Crystal; Symmetry; Functional; Field gradient Vzz (Ir) [×10²¹ V/m²]; Field gradient's asymmetry (Ir)
Zr3Ir2Zn3; P-62m, hexagonal; r2SCAN; 27.2; 0.00